Compound & Space group & System & Method & Theoretical VBM–CBM gap [eV] \\
\hline
Hf2Sb & I4/mmm & (001) surface, 4.7 Å film & HLE17 & 0.0 \\
GaIn$_4$As$_2$Sb$_3$ & I$\bar{4}$m2 & - & r2SCAN & 0.0 \\
AgAu$_8$Pd$_2$ & - & slab model of the (110) surface, ~8 Å thick, indexed on the ordered crystal's axes, outermost Au replaced by Cu & HSE06 & 0.0 \\
Y4Sn3Si5 & C2 & - & r2SCAN & 0.0 \\
Ni$_3$CuPt$_3$Co & C2 & - & r2SCAN & 0.0 \\
Sc3NiZn2 & P4/mmm & - & LDA & 0.0 \\
Al$_2$In$_3$P$_3$Sb$_2$ (11$\bar{2}$0) surface & R3m & slab thickness = 8.4 Å & HSEsol & 1.6 \\
CuNdSi & P6$_3$/mmc & - & r2SCAN & 0.0 \\